* H2O* + O* → 2 OH* on Rh(211) with 7.5 O·nm⁻² preadsorbed, 1.07 nm² cell: rev-vdW-DF2 (remark: this method missed its lab check on clean surfaces' barriers; the layer rearranges into a higher form than its reference, and a lower one may exist) reaction barrier referenced to the separately adsorbed reactants 0.17 eV, reverse reaction barrier with respect to separately adsorbed products 0.89 eV, coverage-induced shift of the transition-state energy from its clean-surface value, both relative to the gas phase 1.20 eV
* bare (110)-oriented NiAl surface, ordered monolayer of the thiol C6H5F9S (R-SH → RS* + ½ H2, R = 1H,1H,2H,2H-perfluorohexyl), 3.46 molecules per nm², 2 per cell: rev-vdW-DF2 (remark: this kind of calculation missed its lab check; such changes were mostly too negative) work function shift ΔΦ on coating 0.08 eV
* amorphous oxide of In and Ga in the atomic ratio 2:1, Ga atom (bonded to 4 O; 3.10 Å from the defect) at interstitial H (charge -1; as H on metal; nearest metals In at 1.9 Å, In at 2.3 Å, Ga at 3.0 Å, Ga at 3.1 Å and In at 3.2 Å): LAK on r2SCAN geometries (remark: such values missed their lab check; a learned potential made the glass; usually not the lowest form at this charge) C_Q(⁷¹Ga) 21.9 MHz
* amorphous In-Zn oxide (In:Zn = 2:1), In atom (bonded to 5 O at 2.10 to 2.16 Å), defect-free, quenched sample 7: HSE06 on r2SCAN geometries (remark: such values missed their lab check, which had only other elements; a learned potential made the glass) C_Q (e²qQ/h) of ¹¹⁵In -135 MHz
* perovskite (BaZrO3)_8 containing 1 substitutional Si at Zr positions, stress-free, space group P1, pseudocubic axes a ≤ b ≤ c, single domain at 0 K and fixed strain: PBEsol (remark: the same calculation in r2SCAN+rVV10 missed its lab check; functionals disagree over twofold along one direction; functionals disagree on how polar it is; the cell is polar, so this may be a frozen ferroelectric's response; its symmetry isn't settled) average total (electronic + ionic) dielectric constant 66.7, εs along a 72.9, static κ along the b axis 63.6, c-axis static dielectric constant 63.5
* (101) surface of α-cristobalite SiO2 with 4.9 Q³ silanols per nm², reaction Ge-O-H* + TiCl4 → Ge-O-TiCl3* + HCl (next cycle's ligand exchange; following O-H* + GeCl4 → O-GeCl3* + HCl and then O-GeCl3* + H2O → O-GeCl2(OH)* + HCl and then O-GeCl2(OH)* + H2O → O-GeCl(OH)2* + HCl and then O-GeCl(OH)2* + H2O → O-Ge(OH)3* + HCl; the grafted Ge is bonded to one O of the surface), 1.63 nm² cell: HSE06-D3(BJ)//r2SCAN+rVV10 lowest unoccupied eigenvalue of the final-state slab (E_vac = 0, any gas-phase product removed) -3.94 eV
* the gas-phase protolysis Ru(C2H5)Cp(CO)2 + CH3CH2OH → Ru(CH3CH2O)Cp(CO)2 + C2H6: PBE0-D3(BJ)//ωB97X-D3(BJ) (remark: the same calculation in ωB97M-V missed its lab check on transition metals' reaction enthalpies) ΔH of reaction at 298 K 12.4 kJ/mol
* Bi2O2Se in I4/mmm, (001) surface plane, anti-ThCr2Si2-type structure, 18.4 Å slab, with a stepped cut in a cell of 3.89 × 7.79 Å, for the outermost Se atom: r²SCAN (remark: the clean faces are a reconstruction, which may need heat to form; may depend on the slab's thickness) Bader charge -0.87 e, nearest Se–Bi separation 2.805 Å
* TiB2 in P6/mmm, Nb diffusion by exchange with a vacancy, on Ti's site, paired with a vacancy of Ti: RPBE on r2SCAN geometries (remark: not checked against measurements; activation energies built on it missed their lab check) in-plane migration barrier, (001) plane 7.06 eV, upper-bound activation energy for migration in three dimensions 10.08 eV, peak energy of the highest impurity–vacancy exchange step, measured from the most strongly bound impurity–vacancy pair 7.06 eV
* atomic F adsorbed on Ru/Si-terminated CsCl-type RuSi(110) precovered with 4.1 F per nm², 0.97 nm² cell: rev-vdW-DF2 Bader net charge Q_ads -0.84 e, Δφ on adsorption 0.21 eV, largest harmonic frequency of the adsorbed species 612 cm-1
* clean monoclinic HfO2(001), ordered monolayer of the carboxylic acid C7HF5O2 (R-COOH → RCOO* + H*, R = pentafluorophenyl, H* on a surface anion): rev-vdW-DF2 (remark: not checked against measurements; the surface may rebuild to a lower form; a small difference, which magnifies errors; at one density or more, includes a rearrangement of the surface; at one density or more, the reference surface relaxed to a lower form) reaction energy per additional molecule as coverage goes from 1.90 to 2.53 nm⁻² (negative if favourable) -3.2 eV
* near-interface oxygen vacancy in a-Y2O3/a-SiO2, 5.3 Å into the amorphous Y2O3 from interface 1, at a site bonded to 3 Y: HISS (remark: one site in one model; the same calculation in HSE06 missed its lab check) +1/0 CTL referenced to the VBM of amorphous Y2O3 4.67 eV
* amorphous SiOₓ (x = 1.75) containing one interstitial Co atom, charge 0, mean over cells: HSE06 on r2SCAN geometries (remark: not checked against measurements; the glass is a bond-switching model) migration energy barrier to a distance of 10 Å, referenced to the lowest site 1.42 eV
* GaAs, defect pair of a Be dopant on a Ga site and an As vacancy, charge +1, spin 1/2, about Cs symmetry, nucleus: Ga with 4 As at 2.45 to 2.47 Å, 4.04 Å from the atom with the most spin: HSE06 (remark: this charge is never the stable one; the isotropic part lacks core polarization) gallium-69 contact hyperfine constant 66.5 MHz, ⁶⁹Ga anisotropic hyperfine parameter b (A∥ = a + 2b) 4.85 MHz
* non-crystalline In–Ga–Zn oxide with [In]:[Ga]:[Zn] = 1:1:4, O atom (bonded to 1 In and 3 Zn; 3.95 Å from the defect) at interstitial H (charge -1; as a hydroxyl; nearest metals Zn at 2.4 Å, Ga at 2.6 Å, Zn at 2.6 Å, Ga at 2.7 Å and Zn at 2.8 Å): r²SCAN (remark: such values missed their lab check; a learned potential made the glass; the structure isn't a minimum in HSE06; it may ionize in a larger cell; metals trap two of the electrons, and in HSE06 such forms are almost never as stable as charge +1; includes a lasting rearrangement of the glass) ¹⁷O NMR quadrupolar coupling parameter C_Q -2.12 MHz, ηQ 0.59
* P vacancy with added F near the interface of Al2O3 on In-terminated InP(001), 2.0 Å into the InP from interface 1, the upper cation-terminated (001) face of InP against Al2O3: HISS (remark: one site in one model; a metastable level in HSE06; includes a wider rearrangement of the stack; its depth differs with its charge; the same calculation in HSE06 missed its lab check) E(+2/+1) − EV, with EV of InP 0.92 eV, E(+1/0) − EV, with EV of InP 0.31 eV
* TiSi2 in Fddd, random distribution of Cl on the Si sublattice, 11.9 per 100 lattice sites, or 18% of the Si sites: r2SCAN on PBEsol geometries approximate Ti share of the projected DOS at the Fermi level 79 %, approximate Si share of the projected DOS at the Fermi level 17 %, approximate Cl share of the projected DOS at the Fermi level 5 %
* bare Au(111), ordered monolayer of the alcohol C18H38O (R-OH → RO* + ½ H2, R = octadecyl), 3.92 molecules per nm², 2 per cell: optB88-vdW on rev-vdW-DF2 geometries (remark: not checked against measurements; noisy by about 0.05 eV; without the herringbone reconstruction) Φ_bare 5.51 eV
* pre-reactive complex for gas-phase ligand exchange between Ti(CH3)Cl3 and SiH3N(CH3)2 to give Ti(N(CH3)2)(CH3)Cl2 and SiH3Cl, singlet: r2SCAN-D4//ωB97X-D3(BJ) (remark: not checked against measurements) enthalpy relative to the separated reactants at 298 K -33.3 kJ/mol
* [PtI(H2O)3]+ in water, square planar, singlet: ωB97M-V/SMD//B3LYP-D4 with no outer waters Wiberg bond order of the Pt–I bond 0.68, smallest Wiberg bond order among the Pt–OH2 bonds 0.24, highest Wiberg bond index (WBI) between Pt and a coordinated water molecule 0.37
* amorphous oxide of In and Ga in the atomic ratio 1:5, O atom (bonded to 3 Ga; to 1 In and 2 Ga without the defect; 1.62 Å from the defect) at interstitial H (charge -1; as a hydroxyl; nearest metals Ga at 2.6 Å, In at 2.7 Å, Ga at 2.8 Å, Ga at 2.9 Å and Ga at 3.2 Å): HSE06 on r2SCAN geometries (remark: such values missed their lab check; a learned potential made the glass; metals trap two of the electrons, and in HSE06 such forms are almost never as stable as charge +1; includes a lasting rearrangement of the glass) ¹⁷O NMR quadrupolar coupling parameter C_Q -3.59 MHz
* bare Si(100)-p(2×2) with buckled dimers, reaction SiMe3(NHSiMe3) → SiMe3* + NHSiMe3* (dissociative adsorption), 1.18 nm² cell: r2SCAN+rVV10 Si–Si separation in the transition state (bond formed in the reaction) 2.89 Å, TS bond length of the new N-Si bond 1.89 Å, TS bond length of the scissile Si-N bond 2.06 Å
* I41/amd TiO2 (anatase) as a freestanding (101) slab 6 cation layers thick, 2×1 cell, bare, doped with 2 Dy for Ti and 1 O vacancy per 39 Å² cell, dopants in the outermost cation layer: PBEsol on r2SCAN+rVV10 geometries (remark: the same calculation in r2SCAN+rVV10 missed its lab check) ΔE_seg(Dy) relative to the middle of the film, < 0 if favorable -0.257 eV per Dy
* a (001) superlattice of perovskite BaTiO3 and BaZrO3, 2 and 2 cation planes in turn, stress-free, space group Pnc2, pseudocubic axes a ≤ b: LDA (remark: not checked against measurements; the cell is polar, so this may be a frozen ferroelectric's response) ionic dipole moment per unit volume from formal charges 16.2 μC/cm²